Task: estimate the HISS result for In replacing As near the interface of HfO$_{2}$ on In-terminated InAs(001) (8.2 Å into the InAs from interface 1, the upper cation-terminated (001) face of InAs against HfO2, at a site bonded to 4 In) (remark: one site in one model; one charge is only metastable; includes a wider rearrangement of the stack; not converged with the cell's size; its depth differs with its charge; the same calculation in HSE06 missed its lab check).
Answer: Fermi level position above the InAs VBM where the stable charge state changes between +4 and +2 -0.05 eV